DFT results

HSE06 gives Li3MgZrNb3W4O24 in Pmm2 a calculated band-gap energy of 3.68 eV.

HSE06 gives lead polonide (PbPo) in P63/mmc a calculated band-gap energy of 0.00 eV.

HSE06 gives BaLa2Te4 in Fd-3m a calculated band-gap energy of 2.40 eV.

Experiment gives OsSi (P213) a band gap of 0.34 eV (direct). HSE06+D3 gives OsSi in F-43m a calculated band-gap energy of 0.16 eV.

HSE06 predicts that MoTeO6 in R-3 has a calculated band-gap energy of 2.88 eV.

r²SCAN gives Li2BeZnAs2 in I-42d a calculated band-gap energy of 1.41 eV.

r2SCAN0 gives Cs2Hf3O6(O2) in Immm a calculated band-gap energy of 3.10 eV.

r²SCAN predicts that BeV4Se8 in F-43m has a calculated band-gap energy of 0.45 eV.

HSE06 predicts that HgCdGeS4 in I-4 has a calculated band-gap energy of 2.40 eV.

DD-RSH-CAM with spin-orbit coupling predicts that InGeSiAs in Pmn21 has a calculated band-gap energy of 0.89 eV.

HSEsol gives LiMgBS3 in Cc a calculated band-gap energy of 3.71 eV.

rev-vdW-DF2 predicts that trifluorosulfonium tetrafluoroborate ((SF3)(BF4)) in Pnma has a calculated band-gap energy of 5.19 eV.